Calculated properties

PET-OMat-S (machine-learned potential) run on Li2GaPTe (P4/mmm) (remark: without LO-TO splitting) finished: ω_max(Γ) = 404 cm-1
PET-OMat-S (machine-learned potential) run on ordered AlP0.2As0.6Sb0.2 (Imm2), +2.4% biaxial strain in the (001) plane, other dimensions held finished: energy difference ΔE with respect to the unstrained lattice = 12.20 meV per atom, average in-plane stress (tensile positive) = 3.190 GPa
MACE-MPA-0 (machine-learned potential) run on CaLu2FeO6 (R-3) finished: V/N = 13 Å³/atom
DFT-LDA run on rutile SnO2 (P4_2/mnm) finished: me* = 0.18 m_e; vs lab value: electron mass 0.3 m_e (density-of-states)
GGA-PBE run on simple cubic Si finished: K0 = 101 GPa; vs lab value: Si (diamond, Fd-3m): bulk modulus 98.8 GPa
GGA-PBEsol run on YCl, sheet, +1.2% biaxial strain in its plane finished: mean nearest-neighbor separation = 2.750 angstrom, out-of-plane distance between the outermost atoms = 6.271 angstrom, minimum distance from Cl to its nearest neighbors = 2.750 angstrom, maximum first-shell Cl–neighbour separation r_max = 2.750 angstrom
r²SCAN run on MoP2 (C2/m) finished: electronic density of states near the Fermi level (within about 0.2 eV) = 0.204 states/eV per atom
GGA-PBEsol run on SrPbHfTiO6 (I-4), +2% biaxial strain in the (100) plane, other dimensions held finished: energy difference ΔE with respect to the unstrained lattice = 10.14 meV per atom, average in-plane stress (tensile positive) = 5.774 GPa
TPSS run on ordered Ge0.5Si0.5O2 (I-4) finished: calculated bandgap = 5.1 eV
PBE+D3(BJ) run on YOI (P4/nmm) finished: εs = 13
r²SCAN run on CuZnO2 (P3m1) finished: enthalpy of formation = -1.0 eV per atom
SevenNet-l3i5 (machine-learned potential) run on Ba2FeTaO6 (Fm-3m) finished: V/N = 14 Å³/atom
PBE+D3(BJ) run on NaKHgTe2 (P-4m2) finished: enthalpy of formation = -0.4 eV per atom
PET-MAD-S 1.6+D3(BJ) (machine-learned potential) run on 3R-MoS2 (R3m), at 2 GPa finished: minimum optical phonon frequency ω_min at the Γ point (imaginary modes negative) = 266.9 cm-1
r²SCAN+rVV10 run on Cr2AsBr2I (Pmm2), on the lattice of Cr2PBr2I finished: net magnetic moment μ = 1.0 μB/atom
GGA-PBE run on LuSe (P6_3mc) finished: density of states at the Fermi level = 1.424 states/eV per atom, avg. Fermi velocity vF = 2.516 10⁵ m/s